Calculated properties

| formula | space group | method | remark | average DOS within approximately ±0.4 eV of the Fermi level [states/eV per atom] |
|---|---|---|---|---|
| SrHg2 | Cmmm | r²SCAN-L | doubtful: the cell's symmetry or starting geometry may have kept it from a lower structure | 0.602 |